clean NiAl(110) surface, ordered monolayer of the carboxylic acid C9H18O2 (R-COOH → RCOO* + ½ H2, R = octyl) by rev-vdW-DF2 (remark: not checked against measurements; a small difference, which magnifies errors) -> ΔE per added molecule (3.46 → 4.33 molecules/nm², ΔE < 0 favorable) -2.3 eV
Pt(111) (clean surface), ordered monolayer of the alkyne C12H5F17 (R-C≡CH → RCC* + ½ H2, R = 1H,1H,2H,2H-perfluorodecyl) by BEEF-vdW on rev-vdW-DF2 geometries (remark: not checked against measurements; a small difference, which magnifies errors) -> ΔE per added molecule (2.50 → 3.00 molecules/nm², ΔE < 0 favorable) -1.5 eV, ΔE per added molecule (3.00 → 3.75 molecules/nm², ΔE < 0 favorable) -0.9 eV